DFT results

Q: What does r2SCAN+rVV10 give for wurtzite Al<sub>0.67</sub>Sc<sub>0.33</sub>N doped with 16.7% Ga on the cation sites ((0001) film at +1% biaxial strain, one quasi-random Al24Sc16Ga8N48 cell, lowest unconstrained path found for polarization reversal in 48 formula units) (remark: not checked against measurements)?
A: The switching barrier E<sub>b</sub> is 69.0 meV per formula unit.

Task: estimate the r2SCAN-D4//ωB97X-D3(BJ) result for gaseous IrBr(CO)2 (name: bromodicarbonyliridium) (remark: not checked against measurements).
Answer: vertical ionisation energy (VIE) 9.41 eV, adiabatic ionization energy 9.26 eV, vertical electron affinity EA_v 1.68 eV, adiabatic electron affinity (AEA) 2.21 eV and VDE (anion) 2.66 eV

Task: estimate the LC-ωPBE-D3(BJ)/SMD//B3LYP-D4 result for the aqueous cleavage of the Si-O bond of Si(CH3)3-OSiH3 (a cluster model of a low-k organosilicate) by acetic acid (3 further explicit waters, etchant at 1 mol/L, associative path) (remark: this method missed its lab check; in ωB97M-V/SMD it lies below a neighboring minimum, so is no barrier from that side).
Answer: relative Gibbs energy of TS2 (Si-O cleavage and H transfer, 25 °C, separated reactants = 0) 108.1 kJ mol⁻¹

Task: estimate the r2SCAN+rVV10 result for the ligand transfer F* + Sn(acac)2 → acac* + SnF(acac), which hands acac to a top Zr atom (originally bonded to 5 F and 3 O) on fluorinated monoclinic ZrO<sub>2</sub>(-111) surface at a F coverage of 18.0 nm⁻² (1.33 nm² cell) (remark: not checked against measurements; the starting site has a lower form; the surface is metastable, as it has a lower form).
Answer: pre-reaction adsorption energy, negative for a bound state -0.78 eV, reaction energy at infinite separation of both reactants and products -0.68 eV, E(adsorbed products) − E(separated reactants) -1.85 eV and desorption energy of the volatile product 1.16 eV

Q: What does rev-vdW-DF2 give for the CH(Si)CHCHCHCH ring adsorbed on Ni/Si-terminated NiSi(111)?
A: The minimum Si-Si bond length between adsorbate and surface is 2.39 Å, the closest Si(ads)–Ni(surf) contact is 2.48 Å, the closest C(ads)–Si(surf) contact is 1.94 Å, the length of the Si–C bond in the adsorbed state is 2.01 Å and the longest C-C bond length in the adsorbate is 1.56 Å.

Task: estimate the r2SCAN result for O impurity at the (11-23) symmetric tilt boundary with [1-100] tilt axis in hexagonal close-packed Ru (one solute atom per 0.83 nm²) (remark: this method missed its lab check).
Answer: segregation energy from interstitial solution in bulk ruthenium to the energetically most favourable site (negative if bound) -1.72 eV

Task: estimate the HSE06-D3//r2SCAN+rVV10 result for atomic F adsorbed on Ge(100)-(2×1), with one Cl on each dimer atom (coverage 0.78 per nm²) (remark: not checked against measurements; a bond of the surface opens).
Answer: adsorption energy (negative if bound) -3.05 eV and adsorption energy relative to ½ F<sub>2</sub> -2.28 eV

Q: What does r2SCAN on r2SCAN+rVV10 geometries give for 2H-WS2 (P63/mmc) with As on 2.08% of the S sites (7.7×10²⁰ cm⁻³) (bulk layered crystal, periodic array of neutral dopants, at the undoped r2SCAN+rVV10 lattice, no spin-orbit coupling) (remark: not checked against measurements)?
A: The valence band maximum minus Fermi energy for the pristine crystal with an equal number of holes in the rigid-band picture is 0.424 eV and the D(E<sub>F</sub>) for rigid bands of the pure host at matched hole density is 3.1e+21 per eV per cm³.